Simulation summary

Hf$_7$As$_2$P$_2$ (space group Imm2, no. 44) by DFT-r2SCAN -> resistivity–mean free path product along the worst axis 34.9 ×10⁻¹⁶ Ω m²